Simulation summary

With DFT-LDA, we obtain for InBiO₂ (#194) a cell volume per atom of 16.5 Å3/atom.